Simulation summary

compound	symmetry	case	functional	remark	result	measured
Pt<sub>6</sub>ScMg<sub>8</sub>	#148	-	hybrid DFT (HSE06)	-	theoretical band gap 0.00 eV	-
HfSeH<sub>2</sub>	#166	atomically thin sheet, 2-layer slab	HSE12s+SOC	-	mean electron mass 0.64 electron masses	-
Ba<sub>2</sub>TeH<sub>2</sub> (101)	#139	film 12.4 angstroms in thickness	vdW-DF3-opt2	-	ionization potential 2.95 eV	-
CaFe6Ge6	P6/mmm	Pt substituting for Fe, 1 in 18	DFT (PBEsol)	doubtful	lattice constant a 5.020 Å; lattice constant c 8.021 Å; mean distance from the doped site to its 10 nearest neighbours 2.610 Å; change in volume per atom 1.459 %	-
NaPbIrH6	F-43m	Ni substituting for Ir, 1 in 4	AM05	doubtful	net spin moment of the cell 0.407 μB; largest spin moment on one atom 0.122 μB	-
SiGe	#146	Al-for-Ge substitution (next to 2 Ge and 2 Si), 1 in every 16 substituted	optB88-vdW	doubtful: it includes the strain energy of another functional's geometry	substitution energy -0.16 eV	-
Ti2Cr2C3	C2/m	(001) surface, 4.8 Å film	DFT (LDA)	doubtful: the result may owe much to the strain of another method's geometry	work function 4.15 eV	-
Zn<sub>2</sub>Au<sub>4</sub>Ce	#139	-	mBEEF	-	density of states within about 0.2 eV of the Fermi level 1.097 states/eV per atom; spin polarisation near the Fermi level 63.00 %; largest spin moment on one atom 0.882 μB	-
Mg8YAg4	C2/m	Li substituting for Mg (12-fold site), 1 in 16	SOGGA	-	density of states within about 0.4 eV of the Fermi level 0.506 states/eV per atom	-
Pb<sub>8</sub>Se<sub>3</sub>TeS<sub>4</sub>	#6	-	DFT (r2SCAN)	doubtful	hole mass (harmonic mean over directions) 0.158 m_e	-
Zr<sub>2</sub>S (11-20)	#164	film 7.0 angstroms in thickness	DFT (r2SCAN)	-	mean distance to the nearest neighbour 2.534 Å; distance between the film's outermost nuclei 5.840 Å; shortest distance between two atoms 2.495 Å	-
CdAs<sub>2</sub>	#98	Cr-for-Cd substitution, 1 in every 16 substituted	DFT (r2SCAN)	-	lattice constant a 8.037 Å; lattice constant c 4.695 Å; mean distance from the doped site to its 4 nearest neighbours 2.622 Å; change in volume per atom -0.620 %	-
AlMnScS<sub>4</sub>	#74	neutral Sc antisite on the Mn site, 28 atoms/cell	DFT (PBEsol)	doubtful: the moment doesn't fit the electron count, so bands are partly filled on this k-mesh	density of states within about 0.4 eV of the Fermi level 0.189 states/eV per atom; spin polarisation near the Fermi level -1.47 %; net spin moment of the cell 4.821 μB; largest spin moment on one atom 4.156 μB	-
CaCr2Se4	P2/m	Ti substituting for Cr (site 2 of 2), 1 in 8	DFT (PBEsol)	doubtful: the moment doesn't fit the electron count, so bands are partly filled on this k-mesh	theoretical widest gap near the Fermi level 0.368 eV; theoretical gap between filled and empty levels 0.000 eV	-
inverse spinel Fe<sub>2</sub>NiO<sub>4</sub>	#74	-	HSE12s	-	theoretical widest gap near the Fermi level 3.356 eV; theoretical gap between filled and empty levels 3.356 eV; largest spin moment on one atom 4.304 μB	Fe2NiO4 (inverse spinel, Fd-3m): ordered moment = 4.86 μB (for Fe, tetrahedral A site, neutron diffraction)
MAX-phase GaV<sub>2</sub>C	-	Mn-for-Ga substitution, 1 in every 8 substituted	MACE-MPA-0 (machine-learned potential)	-	substitution energy 1.01 eV	-
CuPd<sub>2</sub>Fe (100)	#139	film 3.9 angstroms in thickness	HISS	doubtful: it includes the strain energy of another functional's geometry	surface energy 1.41 J/m²	-
Al<sub>4</sub>CdAs<sub>4</sub>S	#8	-	DFT (PBEsol)	-	volume 23.2 Å³ per atom	-
VSc<sub>2</sub>MgO<sub>6</sub>	#1	neutral Ar interstitial, 30 atoms/cell	hybrid DFT (HSE06)	-	theoretical widest gap near the Fermi level 2.813 eV; theoretical gap between filled and empty levels 2.813 eV; net spin moment of the cell 3 μB; largest spin moment on one atom 0.824 μB	-
sigma-Ni<sub>2</sub>P<sub>2</sub>O<sub>7</sub> (010)	#14	film 14.7 angstroms in thickness	BEEF-vdW	not the ground state	ionization potential 7.02 eV	-
ZnPdLa<sub>3</sub>	#12	-	DFT (PBEsol)	-	energy of formation -0.39 eV per atom	-
Mg8Ag6Sn	R-3	(0001) surface, 11.2 Å film	DFT (PBEsol)	doubtful	density of states within about 0.2 eV of the Fermi level 0.342 states/eV per atom	-
Mg<sub>2</sub>SrN<sub>2</sub>	#99	Cu-for-Mg substitution, 8.33% Cu substitution	PBEsol+D3(BJ)	-	theoretical widest gap near the Fermi level 0.754 eV; theoretical gap between filled and empty levels 0.000 eV	-
benitoite-type BaSi<sub>4</sub>O<sub>9</sub>	-	Bi-for-Si substitution (6-fold site), 1 in every 8 substituted	DFT (r2SCAN)	-	reflectance at 589 nm 8.874 %; refractive index at 589 nm 1.841; extinction coefficient at 589 nm 0.096; refractive index at 193 nm 1.901; extinction coefficient at 193 nm 0.140	-